{"formula": "Ca2CoPtN2", "sg": "Pmmm", "xc": "PBEsol+DMFT", "maximum dynamically screened moment of a d shell in the paramagnetic state [Bohr magnetons]": 1.768, "largest instantaneous d-shell moment m_inst [Bohr magnetons]": 2.063}
{"formula": "NbRhPtZn", "sg": "F222", "xc": "PBEsol+DMFT", "maximum dynamically screened moment of a d shell in the paramagnetic state [Bohr magnetons]": 0.137, "largest instantaneous d-shell moment m_inst [Bohr magnetons]": 1.718, "effective mass enhancement": 1.123}
{"formula": "MgScRh4", "sg": "F-43m", "case": "with the lattice vectors of MgLaRh4", "xc": "PBEsol+DMFT", "maximum dynamically screened moment of a d shell in the paramagnetic state [Bohr magnetons]": 0.114, "largest instantaneous d-shell moment m_inst [Bohr magnetons]": 1.232, "effective mass enhancement": 1.208}
{"formula": "HfTiSe2Te2", "sg": "P2/m", "case": "+1% uniaxial strain along [010]", "xc": "PBEsol+DMFT", "maximum dynamically screened moment of a d shell in the paramagnetic state [Bohr magnetons]": 0.100, "largest instantaneous d-shell moment m_inst [Bohr magnetons]": 1.506, "effective mass enhancement": 1.107}
{"formula": "ZrVBi", "sg": "I4/mmm", "xc": "PBEsol+DMFT", "maximum dynamically screened moment of a d shell in the paramagnetic state [Bohr magnetons]": 0.846, "largest instantaneous d-shell moment m_inst [Bohr magnetons]": 1.995, "effective mass enhancement": 1.921}
{"formula": "HfTiAl2", "sg": "P4/mmm", "case": "sheared by +4.5% between the [001] and [110] axes", "xc": "PBEsol+DMFT", "maximum dynamically screened moment of a d shell in the paramagnetic state [Bohr magnetons]": 0.303, "largest instantaneous d-shell moment m_inst [Bohr magnetons]": 1.642, "effective mass enhancement": 1.185}
{"formula": "MoZn2Al", "sg": "P4/mmm", "case": "sheared by +4.5% between the [100] and [001] axes", "xc": "PBEsol+DMFT", "maximum dynamically screened moment of a d shell in the paramagnetic state [Bohr magnetons]": 0.299, "largest instantaneous d-shell moment m_inst [Bohr magnetons]": 1.704, "effective mass enhancement": 1.227}
{"formula": "ZrCo4Sn", "sg": "F-43m", "xc": "PBEsol+DMFT", "maximum dynamically screened moment of a d shell in the paramagnetic state [Bohr magnetons]": 0.429, "largest instantaneous d-shell moment m_inst [Bohr magnetons]": 1.500, "effective mass enhancement": 1.684}
{"formula": "MnPtCu2", "sg": "I4/mmm", "case": "+4.5% uniaxial deformation along [110], cell otherwise fixed", "xc": "PBEsol+DMFT", "maximum dynamically screened moment of a d shell in the paramagnetic state [Bohr magnetons]": 3.863, "largest instantaneous d-shell moment m_inst [Bohr magnetons]": 3.964}
{"formula": "Ti2GaAl", "sg": "Fm-3m", "xc": "PBEsol+DMFT", "maximum dynamically screened moment of a d shell in the paramagnetic state [Bohr magnetons]": 0.311, "largest instantaneous d-shell moment m_inst [Bohr magnetons]": 1.662, "effective mass enhancement": 1.274}
{"formula": "WPd6Zn", "sg": "P4/mmm", "xc": "PBEsol+DMFT", "maximum dynamically screened moment of a d shell in the paramagnetic state [Bohr magnetons]": 0.007, "largest instantaneous d-shell moment m_inst [Bohr magnetons]": 0.773, "effective mass enhancement": 1.016}
{"formula": "Nd2Ni2GeSi", "sg": "P-6m2", "xc": "PBEsol+DMFT", "maximum dynamically screened moment of a d shell in the paramagnetic state [Bohr magnetons]": 0.111, "largest instantaneous d-shell moment m_inst [Bohr magnetons]": 1.019, "effective mass enhancement": 1.196}